zinc blende gallium monoarsenide, vanadium substitutional on Ga, charge -1, spin 3/2, about C3v symmetry, nucleus: As with 4 Ga at 2.44 to 2.45 Å, 6.08 Å from the atom with the most spin, mean of 3 alike / HSE06 / quadrupole coupling eQVzz/h of ⁷⁵As: -7.87 MHz / field-gradient asymmetry η: 0.04 / net spin on the atom (in its Voronoi cell): 0.001 electrons / net s spin on the atom (in its PAW sphere): 0.001 electrons / net p spin on the atom (in its PAW sphere): -0.001 electrons